Calculated properties

YNiGe2 (Cmcm, no. 63), (110) facet, slab: large by r2SCAN => r²SCAN ΔE_ads(S) -2.20 eV
La2NiSi (Amm2, no. 38), (001) facet, slab: large by r2SCAN => r²SCAN ΔE_ads(S) -3.68 eV
ZrFe4Al (F-43m, no. 216), (311) facet, slab: large by r2SCAN => r²SCAN ΔE_ads(S) -3.21 eV
Pd5Se2 (C2/c, no. 15), (310) facet, slab: large by r2SCAN => r²SCAN ΔE_ads(S) -0.37 eV
Hf2Zr2O (P4/mmm, no. 123), (111) facet, slab: large by r2SCAN => r²SCAN ΔE_ads(S) -3.90 eV